Calculated properties

At the r2SCAN meta-GGA level, Pr2CuGa3 [P6/mmm] (remark: 4f moments left out) shows a magnetic moment per atom of 0.00 μB/atom.
According to r2SCAN meta-GGA, a (11-20)-oriented surface of hexagonal hafnium zirconium nitride HfZr₄N [P6₃/mmc, no. 194] has a vacuum work function of 3.13 eV.
According to r2SCAN+rVV10, orthorhombic Cl₂GeS [Pnna, no. 52] has a magnetic moment per atom of 0.00 μB/atom.
According to r2SCAN meta-GGA, BiSb2Te3 [P-3m1] has a theoretical density of 6.68 g/cm^3, an energy relative to competing phases of 9 meV atom⁻¹, an E_coh of 2.52 eV per atom and an electronic DOS g(E_F) of 0.02 per eV per atom.